| Crystal | Symmetry | Case | Functional | Result |
|---|---|---|---|---|
| tetragonal Ba3SiO | I4/mcm | temperature: 300, bands: hse06, doping: 20 | Boltzmann transport at a constant relaxation time (r2SCAN's bands fitted to HSE06's, with spin-orbit coupling) | Seebeck coefficient at 300 K and an electron concentration of 10²⁰ cm⁻³ in the constant relaxation time approximation -76 μV/K; conductivity effective mass at an electron concentration of 10²⁰ cm⁻³ and 300 K 0.38 m₀; Nv*K* for electrons (n = 10²⁰ cm⁻³, T = 300 K) 1.8; maximum n-type power factor at 300 K (τ = 10 fs) 5.0 μW/(cm K²); maximum n-type power factor along the best axis at 300 K (τ = 10 fs) 6.2 μW/(cm K²); n-type power factor anisotropy at 300 K (best-axis peak over worst-axis value at the same doping) 1.4 |
| trigonal Li2LaScCd2Sb2As2 | P-3m1 | temperature: 300, bands: hse06, doping: 20 | Boltzmann transport at a constant relaxation time (r2SCAN's bands fitted to HSE06's, with spin-orbit coupling) | Seebeck coefficient at 300 K and an electron concentration of 10²⁰ cm⁻³ in the constant relaxation time approximation -214 μV/K; conductivity effective mass at an electron concentration of 10²⁰ cm⁻³ and 300 K 0.62 m₀; Nv*K* for electrons (n = 10²⁰ cm⁻³, T = 300 K) 7.4; maximum n-type power factor at 300 K (τ = 10 fs) 25.4 μW/(cm K²); maximum n-type power factor along the best axis at 300 K (τ = 10 fs) 35.8 μW/(cm K²); n-type power factor anisotropy at 300 K (best-axis peak over worst-axis value at the same doping) 7.1 |
| cubic NiHf2S4 | Fd-3m | - | Boltzmann transport at a constant relaxation time (r2SCAN's bands fitted to HSE06's, with spin-orbit coupling) | Seebeck coefficient at 300 K and an electron concentration of 10²⁰ cm⁻³ in the constant relaxation time approximation -85 μV/K; conductivity effective mass at a hole concentration of 10²⁰ cm⁻³ and 300 K 0.41 m₀; Seebeck coefficient at 300 K and a hole concentration of 10²⁰ cm⁻³ in the constant relaxation time approximation 115 μV/K; n-type power factor anisotropy at 300 K (best-axis peak over worst-axis value at the same doping) 1.0; p-type power factor anisotropy at 300 K (best-axis peak over worst-axis value at the same doping) 1.0; Nv*K* for electrons (n = 10²⁰ cm⁻³, T = 300 K) 8.2 |
| orthorhombic La2BiO2 | Ibam | temperature: 300, bands: hse06, doping: 20 | Boltzmann transport at a constant relaxation time (r2SCAN's bands fitted to HSE06's, with spin-orbit coupling) | Seebeck coefficient at 300 K and an electron concentration of 10²⁰ cm⁻³ in the constant relaxation time approximation -149 μV/K; conductivity effective mass at an electron concentration of 10²⁰ cm⁻³ and 300 K 0.40 m₀; Nv*K* for electrons (n = 10²⁰ cm⁻³, T = 300 K) 5.8; maximum n-type power factor at 300 K (τ = 10 fs) 17.3 μW/(cm K²); maximum n-type power factor along the best axis at 300 K (τ = 10 fs) 28.1 μW/(cm K²); n-type power factor anisotropy at 300 K (best-axis peak over worst-axis value at the same doping) 27.0 |